[PET-OMAD-S (machine-learned potential)] GaAlIn2Se2Te2, isolated sheet (remark: doubtful: the cell and its end members may not have kept one structure): energy of mixing from InGaSeTe and InAlSeTe as such sheets = -2.776 meV/atom